A Si substitutional on Ge in Pd$_{3}$BaGe [Imma] (sublattice concentration 1/6) was studied in r²SCAN, where its substitution energy equals -0.30 eV.